Computed values

| Compound | Space group | Case | Theory | Remark | Quadrupole coupling eQVzz/h of ²⁷Al [MHz] | Field-gradient asymmetry η | Net spin on the atom (in its Voronoi cell) [electrons] | Net s spin on the atom (in its PAW sphere) [electrons] | Net p spin on the atom (in its PAW sphere) [electrons] | Net d spin on the atom (in its PAW sphere) [electrons] |
|---|---|---|---|---|---|---|---|---|---|---|
| theta-aluminium oxide | - | nearest-neighbor N(O)–N(O) pair, charge -1, spin 1/2, on the O site with 3 Al at a mean 1.79 Å and the O site with 3 Al at a mean 1.79 Å, about C2h symmetry, nucleus: Al with 1 N at 1.85 Å and 5 O at 1.90 to 2.05 Å, 1.85 Å from the atom with the most spin, mean of 2 alike | HSE06 hybrid DFT | this charge is never the stable one | -11.4 | 0.38 | 0.001 | -0.002 | -0.001 | 0.001 |
| wurtzite aluminium nitride | P63mc | nearest-neighbor Ti(Al)–Mg(Al) pair, charge -1, spin 1/2, about Cs symmetry, nucleus: Al with 4 N at 1.85 to 1.89 Å, 3.03 Å from the atom with the most spin, mean of 2 alike | HSE06 hybrid DFT | - | -3.45 | 0.78 | 0.004 | 0.002 | 0.001 | 0.001 |